Calculated properties

Compound	Symmetry	System	Theory	Remark	Result
cubic BAs	F-43m, no. 216	Fe substituting for B, most favourable atomic arrangement for each defect charge	HSE06	not checked against measurements	relaxation volume (charge state -1, electron reservoir at the VBM) 15.3 Å3; charge-state -1 relaxation volume, Fermi level pinned to the conduction band edge 16.4 Å3; (dE_f/dε_∥)_min over orientations, (001) biaxial strain, tension positive, q = -1, EF = E_VBM -222 meV/%; maximum dE_f/dε over defect orientations for biaxial tensile strain in the (001) plane, q = -1, EF at the VBM -193 meV/%; dE_f/dε for uniaxial stress ∥ [110] (ε > 0 in tension, q = -1, EF = E_VBM, min. over orientations) -109 meV/%; max. dE_f/dε over orientations (uniaxial stress ∥ [110], tensile ε > 0, q = -1, EF = E_VBM) -95 meV/%
amorphous InGaZnO4	-	O atom (bonded to 3 In and 1 Zn; 2.78 Å from the defect) at an O vacancy with one H 3.4 Å away (charge -1; as H on metal; the missing O was bonded to 3 In and 1 Ga; the metals nearest to the vacant site are Ga at 1.5 Å, Zn at 1.9 Å, Ga at 2.2 Å, Zn at 3.2 Å and Ga at 3.3 Å)	LAK on r2SCAN geometries	such values missed their lab check; a learned potential made the glass; metals trap two of the electrons, and in HSE06 such forms are almost never as stable as charge +1	C_Q (e²qQ/h) of ¹⁷O 1.26 MHz
α-quartz GeO2	P3121	Al on Ge's site, net spin 2 μB at charge +1 and 1 μB at charge 0, in a metastable form at charge 0	HSE06	-	(+/0) thermodynamic transition level above the valence band edge 0.61 eV; (+/0) thermodynamic transition level below the conduction band edge 4.97 eV
B4 ZnO	-	Te substituting for O, charge +1, spin 1/2, about C1 symmetry, nucleus: Te with 4 Zn at 2.51 to 2.64 Å, part of the defect and with the most spin	r2SCAN on HSE06 geometries	-	Voronoi spin population of the atom 0.460 electrons
adlayer of iPr-amd on Al/Cu-terminated η2-CuAl(001) (axes b < c < a)	-	1.48 nm² cell, iPr-amd: N,N'-diisopropylacetamidinate	rev-vdW-DF2	at best metastable in rev-vdW-DF2; may be far too high, as forms that rebuild the surface were set aside	eΦ at an adsorbate coverage of 2.7 per nm² 2.63 eV; mean atoms-in-molecules (Bader) net charge per adsorbate at 2.7 per square nanometre -0.94 e
one Br atom on free-standing graphene with a single C vacancy whose 3 rim atoms are replaced by N	-	-	RPBE-D3(0) on r2SCAN+rVV10 geometries	r2SCAN+rVV10 missed the one such barrier measured; bonds of the sheet break open; the atom probably desorbs more easily than it passes; partly strain, at r2SCAN+rVV10's lattice constant	barrier to cross the sheet from the site where it first adsorbs 6.25 eV; permeation barrier from the most stable adsorption site 6.26 eV
amorphous Ta36Si14N50 with one added Re atom	-	relaxation started from the biggest holes in the network, averaged over sites	r2SCAN	this method missed its lab check; a learned potential made the glass; the electronic state varies in some hops; the glass settled further at some sites; an estimate, as the glass settled further at some sites; single hops understate the barrier to diffusion	saddle-point energy of the lowest-barrier hop relative to bulk Re 2.84 eV
Si(111)(2×2) + 11.7 I/nm², adsorbed on the bare adatom–rest-atom surface	-	reaction I(g) → I(surface), 1.53 nm² surface cell	RPBE//r2SCAN+rVV10	r2SCAN+rVV10 missed its lab check on metals; a rebuilt layer, which a real surface needn't reach	coverage-averaged reaction energy, 0 → this coverage -1.69 eV
gas-phase reaction InHCl2 + H2 → InH2Cl + HCl	-	-	transition-state theory with Eckart tunneling on PW6B95-D3(BJ)//ωB97X-D3(BJ)	the same calculation in ωB97M-V missed its lab check on rates	log10 k_HPL at 100 °C (k in cm³/molecule/s) -29.2; log10 k_HPL at 200 °C (k in cm³/molecule/s) -25.5; log10 k_HPL at 300 °C (k in cm³/molecule/s) -23.1; log10 k_HPL at 400 °C (k in cm³/molecule/s) -21.4
amorphous In-Ga-Zn oxide (In:Ga:Zn = 1:4:1)	-	Ga atom (bonded to 5 O; 2.45 Å from the defect) at interstitial H (charge -1; as a hydroxyl; nearest metals Ga at 2.4 Å, Ga at 2.5 Å, In at 2.5 Å, Ga at 3.3 Å and Ga at 3.5 Å)	r2SCAN	not checked against measurements; a learned potential made the glass; the structure isn't a minimum in HSE06; metals trap two of the electrons, and in HSE06 such forms are almost never as stable as charge +1; includes a lasting rearrangement of the glass; without the cell's charged background, about 0.2 eV higher per unit of positive charge; with the core hole its sign may differ	Ga 1s BE shift (initial state only) vs. mean Ga BE of the defect-free film 0.05 eV; initial-state gallium 1s core-electron binding energy minus that of the same atom without the defect 0.27 eV
H interstitial near the HfO2/GaN(0001) interface	-	1.1 Å into the amorphous HfO2 from interface 1, the Ga face, (0001), of GaN against HfO2, bonded to 1 O at charge +1, bonded to 1 Ga + 1 Hf at charge -1	r2SCAN	one site in one model; one charge is only metastable; the glass itself may hold the carrier; its depth differs with its charge; the same calculation in HSE06 missed its lab check	Fermi level position above the GaN VBM where the stable charge state changes between +1 and -1 2.86 eV
amorphous In-Ga-Zn-O (In:Ga:Zn = 1:2:1)	-	Zn atom (bonded to 5 O; 2.29 Å from the defect) at interstitial H (charge -1; as H on metal; nearest metals Ga at 1.5 Å, Zn at 2.3 Å, Ga at 3.1 Å, Ga at 3.2 Å and Ga at 3.2 Å)	r2SCAN	not checked against measurements; a learned potential made the glass; usually not the lowest form at this charge; without the cell's charged background, about 0.2 eV higher per unit of positive charge; with the core hole its sign may differ	Zn 1s BE shift (initial state only) vs. mean Zn BE of the defect-free film -0.55 eV; initial-state zinc 1s core-electron binding energy minus that of the same atom without the defect 0.11 eV
amorphous In2O3	-	O atom (bonded to 4 In; 2.66 Å from the defect) at an O vacancy holding one H (charge +1; as H on metal; the missing O was bonded to 3 In; nearest metals In at 2.1 Å, In at 2.2 Å, In at 2.3 Å, In at 3.1 Å and In at 3.2 Å)	r2SCAN	such values missed their lab check; a learned potential made the glass	C_Q (e²qQ/h) of ¹⁷O 1.87 MHz; electric-field-gradient (EFG) asymmetry η 0.74
Re-substituted InGaZnO4 (R3m, 11.1% of the Ga sublattice, 1.4×10²¹ cm⁻³)	-	layered Ga/Zn ordering, periodically repeated neutral impurities of Cs symmetry, r2SCAN lattice of the pure host crystal, spin-orbit coupling not included	HSE06 on r2SCAN geometries	not checked against measurements; another form is close in energy, and other methods may prefer it	M_rms·V_cell for dopant scattering of electrons (q = 0.73 Å⁻¹, states 1.51 eV from Ec) 47 eV Å³
C2H2 on Si-precovered (17.7 nm⁻²), Si-terminated Mo3Si(110)	-	surface cell area 1.35 nm²	r2SCAN+rVV10//rev-vdW-DF2	the same calculation in rev-vdW-DF2 missed its lab check on clean surfaces; the search may have missed a lower arrangement of the layer	E_ads (negative if bound) -2.67 eV; coverage-induced change in adsorption energy from the clean surface (positive if weaker) -0.26 eV
amorphous In-Ga-Zn-O (In:Ga:Zn = 3:2:1)	-	O atom (neighbours In at 2.09 Å (which has 5 O), In at 2.10 Å (5 O), In at 2.14 Å (6 O); 2.57 Å from the defect) at interstitial H (charge -1; as H on metal; nearest metals In at 1.8 Å, In at 2.2 Å, Ga at 3.0 Å, Zn at 3.6 Å and In at 3.7 Å)	HSE06 on r2SCAN geometries	such values missed their lab check; a learned potential made the glass; usually not the lowest form at this charge; includes a lasting rearrangement of the glass; the sign means little, as η is near 1	C_Q (e²qQ/h) of ¹⁷O -4.44 MHz; electric-field-gradient (EFG) asymmetry η 0.99
dissociation of adsorbed CCCHCHO into adsorbed CCCHCO and H on Ir(100)	-	-	RPBE//rev-vdW-DF2	-	activation energy (Ea) relative to the adsorbed reactant state 0.39 eV
zinc-blende SiGe	F-43m	Se on Si's site, an ordered alloy, charge +1, spin 1/2, about Td symmetry, nucleus: Se with 4 Ge at 2.59 to 2.60 Å, part of the defect, 2.59 Å from the atom with the most spin	r2SCAN on HSE06 geometries	the isotropic part lacks core polarization; in a test radical the isotropic part was over 25% off the all-electron value	selenium-77 isotropic hfcc 1994 MHz; anisotropic ⁷⁷Se hyperfine coupling constant b (A∥ = a + 2b) 0.00 MHz
exchange reaction SiH2I2(g) + BCl3(g) → SiHClI2(g) + BHCl2(g)	-	-	transition-state theory with Eckart tunneling on r2SCAN-D4//ωB97X-D3(BJ)	not checked against measurements	log10 k_HPL at 100 °C (k in cm³/molecule/s) -26.9; log10 k_HPL at 200 °C (k in cm³/molecule/s) -24.4; log10 k_HPL at 300 °C (k in cm³/molecule/s) -22.8; log10 k_HPL at 400 °C (k in cm³/molecule/s) -21.6
MgO	Fm-3m	Ni on Mg's site, charge 0, spin 1, about Oh symmetry, nucleus: Ni with 6 O at 2.11 Å, part of the defect and with the most spin	DD-PBE0 on HSE06 geometries	transition-metal guests' couplings missed their lab check; much of the isotropic part may be the PAW potential's error; the orbital term is left out, and may be large	isotropic component of the nickel-61 hyperfine tensor 77.9 MHz
α-Al2O3	R-3c, no. 167	H at an interstitial site adjacent to Si substituting for Al, net magnetization 0 μB (q = 0), 1 μB (q = -1)	HISS	such values missed their lab check	Eem^vert (e⁻ capture, initial q = 0) 0.29 eV; vertical photoionisation energy for electron release from charge state -1 4.20 eV; vertical emission energy for radiative hole capture at charge state -1 5.25 eV; vertical optical ionization energy, hole to the valence band, initial charge state 0 9.15 eV
AlRu	Pm-3m, no. 221	H_i-O_i defect pair, structure type: CsCl, supercell size: 108 sites	RPBE on rescaled r2SCAN geometries	not checked against measurements	Eb of the most stable configuration found (Eb > 0 for attraction) 0.027 eV
P42/nmc tetragonal Hf0.5Zr0.5O2 containing 12.5% titanium on the metal sites	-	coherent with the (001) plane of the polar phase at -2% biaxial strain, in its own most stable orientation, one SQS supercell (Hf14Zr14Ti4O64)	LDA	the same calculation in r2SCAN+rVV10 missed its lab check; the tetragonal cell is distorted, and is tetragonal only on average	energy difference from the polar Pca2_1 film, E − E_film(Pca2_1) 11.6 meV per formula unit
TaC	Fm-3m, no. 225	suspended (111)-oriented film, 1.93 nm in thickness,, 15 atomic layers, symmetric Ta termination	RPBE on rescaled r2SCAN geometries	this method missed its lab check on elements' work functions	WF 4.62 eV
Mo(CH2CHCHCH2)3* → Mo(CH2CHCHCH2)2(CH2CHCCH2)* + H* on Mo(110) precovered with 1.7 CH2CHCHCH2/nm²	-	surface cell area 1.75 nm²	rev-vdW-DF2	this method missed its lab check on clean surfaces' barriers	activation energy (Ea) relative to the adsorbed reactant state 0.67 eV
a-Ga-Zn-O (cation ratio Ga:Zn = 5:1)	-	O atom (bonded to 1 Ga and 2 Zn; 3.95 Å from the defect) at an O vacancy holding two H (charge 0; as two H on metals; the missing O was bonded to 3 Ga; nearest metals Ga at 1.7 Å, Ga at 1.9 Å, Ga at 2.3 Å, Ga at 3.3 Å and Ga at 3.4 Å)	LAK on r2SCAN geometries	such values missed their lab check; a learned potential made the glass	C_Q (e²qQ/h) of ¹⁷O 5.17 MHz
Cu	Fm-3m, no. 225	(100) cleavage with Mn replacing Cu atoms at the fracture plane, Mn coverage 3.92 atoms nm⁻² or 1 per 4 primitive 1×1 cells of the plane, no net cell charge, cut through a 1.79 Å interlayer gap, Mn embedded in the bulk before separation	r2SCAN	-	QTAIM atomic charge q(Mn) 0.70 e; nearest Mn–Cu separation 2.527 Å; Mn magnetic moment 3.81 μB; out-of-plane expansion at the sheet 0.13 Å
amorphous In-Ga-Zn-O (In:Ga:Zn = 1:3:6)	-	In atom (bonded to 6 O; 3.27 Å from the defect) at interstitial H (charge -1; as H on metal; nearest metals Zn at 1.6 Å, Zn at 1.8 Å, Ga at 2.5 Å, Zn at 3.1 Å and In at 3.2 Å)	HSE06 on r2SCAN geometries	such values missed their lab check, which had only other elements; a learned potential made the glass; usually not the lowest form at this charge	¹¹⁵In NMR quadrupolar coupling parameter C_Q -120 MHz
Al2Pt	Fm-3m, no. 225	C at an interstitial site, C kicks out one Pt and occupies its site, CH4 and H2 partial pressures of 1 bar each, neglecting compound formation	r2SCAN	not checked against measurements; the lowest interstitial has a host atom off its site, which may take a high barrier to reach; in the undisturbed crystal it would dissolve less, bind to vacancies more strongly and perhaps move faster	log10 of the equilibrium concentration of dissolved C in atoms per host atom at 100 °C -36.1; log10 of the equilibrium concentration of dissolved C in atoms per host atom at 400 °C -17.0; log10 of the equilibrium concentration of dissolved C in atoms per host atom at 800 °C -7.8
wurtzite AlN	P6_3mc, no. 186	Y substituting for Al, charge +1, spin 1/2, about Cs symmetry, nucleus: Al with 4 N at 1.87 to 1.90 Å, 4.53 Å from the atom with the most spin, mean of 2 alike	PBEsol on HSE06 geometries	-	aluminum-27 nuclear quadrupole coupling eQV_zz/h -2.40 MHz; Voronoi spin population of the atom 0.005 electrons
amorphous Si3N4 with 4.3 NH2 and 4.3 NH per nm²	-	etch step (*N)SiF3 + H2O(g) → *NH + SiF3(OH)(g) (H2O breaking the last Si-N back bond; once the site has reacted with 2 HF), at the Si that starts bonded to F at 1.58, F at 1.58, F at 1.58 and N at 1.67 Å, whose 1.67 Å bond breaks, 1.16 nm² cell	transition-state theory on rev-vdW-DF2//r2SCAN+rVV10	r2SCAN+rVV10 missed its lab check on barriers; a lower path may exist; its edge-sharing tetrahedra may be unusually reactive; one patch of a glass that a learned potential made; one site of one small amorphous model; the surface is metastable, as it has a lower form	log10 of the reaction rate per free site in s⁻¹ from the gas phase at 1 Torr and 25 °C -12.0; log10 of the reaction rate per free site in s⁻¹ from the gas phase at 1 Torr and 250 °C -6.1; log10 of the reaction rate per free site in s⁻¹ from the gas phase at 1 Torr and 600 °C -2.9; log10 of the rate constant in s⁻¹ for reaction from the adsorbed state at 25 °C -8.0; log10 of the rate constant in s⁻¹ for reaction from the adsorbed state at 250 °C 0.3; log10 of the rate constant in s⁻¹ for reaction from the adsorbed state at 600 °C 4.8
the gas-phase protolysis Pt(MeCp)(CH3)F2 + HF → Pt(MeCp)F3 + CH4	-	-	ωB97X-D3(BJ)	-	Pt-F bond length in the first product (bond formed by the reaction) 1.95 Å; Pt-F Mayer BO (bond formed, product 1) 0.68; Hirshfeld charge q(Pt) in the first product 0.67 e; r_H–C (new bond in product 2) 1.10 Å; Mayer bond index for the H-C bond formed in the second product 1.00